DFT results

compound & symmetry & method & density [g/cm³] & energy above competing phases [meV/atom] & cohesive energy [eV/atom] & states at Fermi level [per eV per atom] \\
\hline
LuNa$_2$O$_2$ & No. 166 & r2SCAN+rVV10 & 5.02 & 67 & 4.93 & 0.09 \\